| Crystal | Space group | System | Method | Remark | Hf-177 isotropic HFCC [MHz] | Axial part (A∥ − A_iso)/2 of the ¹⁷⁷Hf hyperfine tensor [MHz] |
|---|---|---|---|---|---|---|
| monoclinic hafnium dioxide | P2_1/c, #14 | Al_Hf–Cu_i pair, charge -1, spin 1/2, about C1 symmetry, nucleus: Hf with 7 O at 2.04 to 2.27 Å, 4.53 Å from the atom with the most spin | DD-PBE0 on HSE06 geometries | hardly checked against measurements for such a metal; this charge is never the stable one; the orbital term is left out, and may be large; the isotropic part lacks core polarization | 36.1 | 1.00 |